First-principles data

With HSE06@PBE, we obtain for C<sub>5</sub>PbSi<sub>4</sub> (Cm) a calculated electronic band gap of 1.63 eV.
With HSE06, we obtain for YPd (Cmcm) a calculated electronic band gap of 0.00 eV.
With DD-RSH-CAM, we obtain for CdH<sub>12</sub>O<sub>9</sub>Te (R3) (using the MgH<sub>12</sub>TeO<sub>9</sub> cell parameters) a calculated electronic band gap of 7.33 eV.
Calculations on RbNa2ReO4 (I-4) with HSE06 yield a calculated electronic band gap of 3.13 eV.
With HSE06, we obtain for Pb3SnSe4 (I-42m) a calculated electronic band gap of 0.00 eV.
With LDA, we obtain for MoS<sub>2</sub>Te<sub>2</sub>Ti (P-6m2) (biaxially strained by +0.75% in the (0001) plane) a calculated electronic band gap of 0.00 eV.
With HSE06, we obtain for LiLuNiGe (lithium lutetium nickel germanide) (F-43m) a calculated electronic band gap of 0.73 eV.
Calculations on SmAg2Ge2 (I4/mmm) (+2% biaxial strain in the (001) plane, other dimensions held) with PBEsol yield a calculated electronic band gap of 0.00 eV.
With HSE06, we obtain for BaZnPb6 (P4/mmm) a calculated electronic band gap of 0.00 eV.
With r2SCAN+D3(BJ), we obtain for C<sub>52</sub>H<sub>46</sub>O<sub>4</sub> (P-1) (remark: doubtful: the cell isn't fully relaxed) a calculated electronic band gap of 2.02 eV.
With rev-vdW-DF2, we obtain for MoSe<sub>4</sub>Te<sub>2</sub>W<sub>2</sub> (P3m1) (biaxially strained by -0.75% in the (0001) plane) a calculated electronic band gap of 0.56 eV.
With vdW-DF3-opt1, we obtain for molybdenum disilicide (MoSi<sub>2</sub>) (P6<sub>4</sub>22) (using the TaSi<sub>2</sub> cell parameters) (remark: doubtful: the gap is so narrow that the bands may be crossed or inverted) a calculated electronic band gap of 0.10 eV.